First-principles data

PBE+D3(BJ) run on trigonal Al₃B₅N₈ in P3m1, no. 156, 0.5 GPa finished: volume per atom = 9.6 A^3/atom